DFT results

1. Si at the Σ5 (001) twist grain boundary in fcc Cu, substituting for Cu, 1.56 solute atoms per nm²: r2SCAN shortest Si-Cu distance 2.31 Å, Bader charge of the Si solute 0.17 e, expansion normal to the boundary, relative to the clean one 0.02 Å